| Compound | System | Functional | Remark | Separation of cation layers 7 and 8 (layer 1 at the face with the higher vacuum level) [angstrom] |
|---|---|---|---|---|
| unsupported 8-cation-layer HfO₂ (110) slab cleaved from the tetragonal P42/nmc phase | indexed on a 3.6 × 3.6 × 5.2 Å cell, bare | r²SCAN+rVV10 | not checked against measurements; it may have no barrier to the lower form; only metastable | 2.645 |